DFT results

a P vacancy near the interface of pseudomorphic In0.5Ga0.5P on GaAs(001), 3.5 Å into the In0.5Ga0.5P from interface 1, at a site bonded to 2 Ga + 2 In by HISS (remark: one site in one model; includes a wider rearrangement of the stack; the same calculation in HSE06 missed its lab check) → U_eff = E(q+1) + E(q−1) − 2E(q) at q = -1 0.34 eV
missing arsenic atom near the interface of In0.5Al0.5As coherently grown on In0.5Ga0.5As(001), in the In0.5Al0.5As, 8.1 Å away from interface 2, site bonded to 2 aluminum and 2 indium atoms by TASK (remark: one site in one model; includes a wider rearrangement of the stack; the same calculation in HSE06 missed its lab check) → U_eff = E(q+1) + E(q−1) − 2E(q) at q = -1 0.85 eV
N_O in amorphous Ga-Zn oxide (Ga:Zn = 5:1), O site, originally CN = 3 with r(O–Ga) = 1.84, 1.86, 2.01 Å by DD-PBE0 (remark: a learned potential made the glass; not checked against measurements, and a related check on crystals missed; a single hole may be bound too weakly; one site in one model; may include the glass's own relaxation; includes a lasting rearrangement of the glass) → defect correlation energy U_eff 0.90 eV
interstitial H in the Si4O5N2/Si(001) interface region, 1.3 Å into Si from interface 1, 1 N bond(s) at q = +1, 1 Si bond(s) at q = -1 by TASK (remark: one site in one model; its rebonding leaves an atom further out short of a bond; its depth differs with its charge; the same calculation in HSE06 missed its lab check) → U_eff = E(q+1) + E(q−1) − 2E(q) at q = 0 -0.79 eV
Ga_Si near the interface of the SiO2-capped polar faces of Al0.25Ga0.75N, 2.3 Å into a-SiO2 from interface 1, where SiO2 meets the metal-polar (0001) face of Al0.25Ga0.75N, site with 4 bonds to O by r²SCAN (remark: one site in one model; includes a wider rearrangement of the stack; involves a charge at which the stack's own anions bond to each other; not converged with the cell's size; the same calculation in HSE06 missed its lab check) → U_eff = E(q+1) + E(q−1) − 2E(q) at q = 0 -0.10 eV
a Ga vacancy near the interface of Al2O3 on As-terminated In0.5Ga0.5As(001), 5.4 Å into the In0.5Ga0.5As from interface 1, the upper As-terminated (001) face of In0.5Ga0.5As against Al2O3, at a site bonded to 4 As by HSE (remark: one site in one model; the defect moves or rebonds away from this site; not converged with the cell's size; this method missed its lab check) → U_eff = E(q+1) + E(q−1) − 2E(q) at q = +1 1.16 eV, U_eff = E(q+1) + E(q−1) − 2E(q) at q = 0 -0.48 eV, U_eff = E(q+1) + E(q−1) − 2E(q) at q = -1 0.24 eV
an interstitial O2 molecule in amorphous InGaZnO4 of low density (4.75 g/cm³), mean over sites beside voids by DD-PBE0 (remark: a learned potential made the glass; not checked against measurements, and a related check on crystals missed) → defect correlation energy U_eff 0.57 eV
substitutional In on the P site near the interface of In0.5Ga0.5As grown pseudomorphically on InP(001), 8.1 Å deep in InP, measured from interface 1, 4-fold coordinated by In by HISS (remark: one site in one model; the same calculation in HSE06 missed its lab check) → U_eff = E(q+1) + E(q−1) − 2E(q) at q = 0 0.35 eV, U_eff = E(q+1) + E(q−1) − 2E(q) at q = -1 0.43 eV
near-interface Si_C defect in SiO2/4H-SiC(1-100), mixed O/Si coordination (1 O, 3 Si), 0.2 Å inside a-SiO2 from interface 2 by HISS (remark: one site in one model; the same calculation in HSE06 missed its lab check) → U_eff = E(q+1) + E(q−1) − 2E(q) at q = -1 0.45 eV
interstitial-type O defect near the boundary of non-crystalline Al2O3 on non-crystalline SiO2, a-Al2O3, 0.5 Å from interface 2, bonding 1 O + 1 Si (charge +1) / 1 Al + 1 Si (charge -2) by r²SCAN (remark: one site in one model; the defect moves or rebonds away from this site; the same calculation in HSE06 missed its lab check) → U_eff = E(q+1) + E(q−1) − 2E(q) at q = -1 0.63 eV
an O vacancy near the interface of amorphous SiO2 on β-Ga2O3(-201), 3.7 Å into the β-Ga2O3 from interface 1, at a site bonded to 3 Ga by HSE (remark: one site in one model; a nearby site is lower; a lower state of another sort isn't counted; not converged with the cell's size; this method missed its lab check) → U_eff = E(q+1) + E(q−1) − 2E(q) at q = +1 -0.68 eV
interstitial-type O defect near the boundary of non-crystalline HfO2 on non-crystalline InGaZnO4, 6.1 Å into the amorphous InGaZnO4 from interface 1, bonded to 1 In + 1 O + 1 Zn at charge 0, bonded to 3 Ga + 1 In at charge -2 by r²SCAN (remark: one site in one model; the same calculation in HSE06 missed its lab check) → U_eff = E(q+1) + E(q−1) − 2E(q) at q = -1 -1.26 eV
interstitial O2 in a-InGaZnO with In:Ga:Zn = 1:4:1, at the edge of a void, where it stays an S = 1 O2 molecule at net charge 0, one O with no metal neighbor and the other attached to In at 2.50 Å by HSE (remark: a learned potential made the glass; not checked against measurements, and a related check on crystals missed; one site in one model) → defect correlation energy U_eff 0.22 eV
interstitial O near the interface of amorphous HfO2 on amorphous InGa3Zn2O8, 3.4 Å into the amorphous HfO2 from interface 2, bonded to 2 Hf + 1 O at charge +2, bonded to 3 Hf at charge -2 by TASK (remark: one site in one model; includes a wider rearrangement of the stack; the defect moves or rebonds away from this site; not converged with the cell's size; its depth differs with its charge; the same calculation in HSE06 missed its lab check) → U_eff = E(q+1) + E(q−1) − 2E(q) at q = 0 0.04 eV
interstitial H near the interface of SiO2 on Si(111), 0.1 Å into the amorphous SiO2 from interface 1, bonded to 2 Si at charge +1, bonded to 1 Si at charge -1 by HSE (remark: one site in one model; its rebonding leaves an atom further out short of a bond; this method missed its lab check) → U_eff = E(q+1) + E(q−1) − 2E(q) at q = 0 -0.20 eV
V_O near the SiO2/relaxed Si0.25Ge0.75(001) interface, 0.0 Å from interface 1 in a-SiO2, coordinated by 2 Si by HSE (remark: one site in one model; this method missed its lab check) → U_eff = E(q+1) + E(q−1) − 2E(q) at q = -1 -2.22 eV
O interstitial near the Al2SiO5/GaN(0001) interface, 5.4 Å into the GaN from interface 2, the N face, (000-1), of GaN against Al2SiO5, bonded to 4 Ga at charge +2, bonded to 3 Ga at charge -2 by TASK (remark: one site in one model; the same calculation in HSE06 missed its lab check) → U_eff = E(q+1) + E(q−1) − 2E(q) at q = -1 -1.22 eV
missing aluminum atom near the interface of Al0.5Ga0.5N coherently grown on GaN(0001), 6.0 Å inside Al0.5Ga0.5N, measured from interface 2 with the N-polar (000-1) face of GaN, bonded to 4 N by r²SCAN (remark: one site in one model; a broken-symmetry spin state; the same calculation in HSE06 missed its lab check) → U_eff = E(q+1) + E(q−1) − 2E(q) at q = 0 0.90 eV
interstitial O2 in a-InGaZnO with In:Ga:Zn = 1:1:2, at a site beside a void where it rests at charge 0 as a triplet O2 molecule, with O bonded to Zn at 2.38 Å, Zn at 2.41 Å, and O bonded to no metal by r²SCAN (remark: a learned potential made the glass; not checked against measurements, and a related check on crystals missed; one site in one model) → defect correlation energy U_eff -0.16 eV
V_O near the orthorhombic HfO2(100)/amorphous Al2O3 interface, 1.9 Å from interface 2 in a-Al2O3, coordinated by 3 Al by HISS (remark: one site in one model; not converged with the cell's size; a lower structure may be missing; the same calculation in HSE06 missed its lab check) → U_eff = E(q+1) + E(q−1) − 2E(q) at q = +1 -1.42 eV
missing arsenic atom near the interface of Al0.25Ga0.75As coherently grown on GaAs(001), 9.2 Å deep in GaAs, measured from interface 1, 4-fold coordinated by Ga by HSE (remark: one site in one model; the defect moves or rebonds away from this site; not converged with the cell's size; this method missed its lab check) → U_eff = E(q+1) + E(q−1) − 2E(q) at q = -1 0.59 eV, U_eff = E(q+1) + E(q−1) − 2E(q) at q = -2 -0.46 eV
interstitial O near the interface of orthorhombic Hf0.5Zr0.5O2(100) on amorphous Al2O3, 4.4 Å into the amorphous Al2O3 from interface 1, bonded to 3 Al at charge 0, bonded to 3 Al at charge -2 by TASK (remark: one site in one model; the defect moves or rebonds away from this site; not converged with the cell's size; a charge may be bound only by the small cell; its depth differs with its charge; the same calculation in HSE06 missed its lab check) → U_eff = E(q+1) + E(q−1) − 2E(q) at q = -1 -0.57 eV
oxygen vacancy near the interface between amorphous Al2O3 and SnO(001), 2.6 Å from interface 2 in a-Al2O3, coordinated by 3 Al by TASK (remark: one site in one model; a lower structure may be missing; the same calculation in HSE06 missed its lab check) → U_eff = E(q+1) + E(q−1) − 2E(q) at q = +1 -0.51 eV
a Ge vacancy near the interface of GeO2 on Ge(001), 0.1 Å into the amorphous GeO2 from interface 2, at a site bonded to 1 Ge + 3 O by TASK (remark: one site in one model; the defect moves or rebonds away from this site; includes a wider rearrangement of the stack; the carrier is trapped on other atoms nearby; not converged with the cell's size; the same calculation in HSE06 missed its lab check) → U_eff = E(q+1) + E(q−1) − 2E(q) at q = 0 3.70 eV
single germanium vacancy near the boundary between SiO2 and (001) Si0.75Ge0.25 pseudomorphically strained to silicon, in the Si0.75Ge0.25, 4.7 Å away from interface 2, site bonded to 1 germanium and 3 silicon atoms by TASK (remark: one site in one model; a nearby site is lower; a lower state of another sort isn't counted; the defect moves or rebonds away from this site; not converged with the cell's size; the same calculation in HSE06 missed its lab check) → U_eff = E(q+1) + E(q−1) − 2E(q) at q = 0 0.27 eV, U_eff = E(q+1) + E(q−1) − 2E(q) at q = -1 0.66 eV
interstitial-type O defect near the boundary of non-crystalline HfO2 on non-crystalline In2O3, in amorphous HfO2, 0.3 Å away from interface 2, relaxed coordination 1 × Hf + 2 × O in charge state +2 and 3 × Hf in charge state -2 by HSE (remark: one site in one model; includes a wider rearrangement of the stack; not converged with the cell's size; its depth differs with its charge; this method missed its lab check) → U_eff = E(q+1) + E(q−1) − 2E(q) at q = -1 -0.68 eV
Zn_Hf near the a-HfO2/a-InGaZn4O7 interface, 2.5 Å from interface 1 in a-HfO2, coordinated by 7 O by TASK (remark: one site in one model; involves a charge at which the stack's own anions bond to each other; not converged with the cell's size; the same calculation in HSE06 missed its lab check) → U_eff = E(q+1) + E(q−1) − 2E(q) at q = +1 -0.75 eV
an O vacancy near the interface of amorphous ZrO2 on amorphous Al2O3, 1.9 Å into the amorphous Al2O3 from interface 1, at a site bonded to 3 Al by HISS (remark: one site in one model; includes a wider rearrangement of the stack; not converged with the cell's size; a lower structure may be missing; the same calculation in HSE06 missed its lab check) → U_eff = E(q+1) + E(q−1) − 2E(q) at q = +1 -3.30 eV
Si vacancy near the interface of HfO2/SiO2 on Si0.75Ge0.25(001) pseudomorphically strained to Si, d = 1.6 Å from interface 4 into Si0.75Ge0.25, bottom (001) face of Si0.75Ge0.25 facing SiO2, 4-fold Si coordination by HISS (remark: one site in one model; the defect moves or rebonds away from this site; includes a wider rearrangement of the stack; not converged with the cell's size; the same calculation in HSE06 missed its lab check) → U_eff = E(q+1) + E(q−1) − 2E(q) at q = +1 0.14 eV, U_eff = E(q+1) + E(q−1) − 2E(q) at q = 0 0.67 eV
an O vacancy near the interface of amorphous La2O3 on amorphous HfO2, 5.2 Å into the amorphous HfO2 from interface 2, at a site bonded to 3 Hf by HISS (remark: one site in one model; includes a wider rearrangement of the stack; not converged with the cell's size; a lower structure may be missing; the same calculation in HSE06 missed its lab check) → U_eff = E(q+1) + E(q−1) − 2E(q) at q = +1 -0.49 eV
interstitial-type O defect near the boundary of non-crystalline La2O3 on non-crystalline SiO2, in amorphous La2O3, 5.3 Å away from interface 1, relaxed coordination 3 × La + 1 × O in charge state +2 and 4 × La in charge state -2 by TASK (remark: one site in one model; includes a wider rearrangement of the stack; the defect moves or rebonds away from this site; the same calculation in HSE06 missed its lab check) → U_eff = E(q+1) + E(q−1) − 2E(q) at q = -1 -0.77 eV
interstitial H in the Al2O3/Si(001) interface region, 3.7 Å into Si from interface 1, upper Si(001)/Al2O3 interface, 2 Si bonds at q = +1, 1 Si bonds at q = -1 by TASK (remark: one site in one model; its depth differs with its charge; the same calculation in HSE06 missed its lab check) → U_eff = E(q+1) + E(q−1) − 2E(q) at q = 0 0.18 eV